Calculated properties

Ni3GeO6 (#146) by r2SCAN+U => bulk elastic modulus 214 GPa